* trigonal Hf<sub>3</sub>NbC<sub>2</sub>Si<sub>2</sub> in P3m1: PET-OMat-S (machine-learned potential) formation energy -0.76 eV/atom
* orthorhombic MgZn<sub>2</sub>Sn<sub>5</sub>O<sub>8</sub> in Pmm2: hybrid DFT (HSE06) (remark: doubtful: it includes the strain energy of another functional's geometry) formation energy -1.31 eV/atom
* tetragonal SnPb<sub>7</sub>S<sub>2</sub>Se<sub>4</sub>Te<sub>2</sub> in I4/mmm: DFT-LDA (remark: doubtful: it includes the strain energy of another functional's geometry) formation energy -0.51 eV/atom
* tetragonal CaLa<sub>2</sub>ThN<sub>4</sub> in I4/mmm: hybrid DFT (HSE06) formation energy -1.41 eV/atom